First-principles data

Formula; Space group; System; Functional; Volume [A^3/atom]
SnSi2Ge3; Cm; -2% biaxial strain in the (001) plane; PET-OMAD-S (machine-learned potential); 22.9
CsHS; R3m; -; PET-OMAD-S (machine-learned potential); 29.7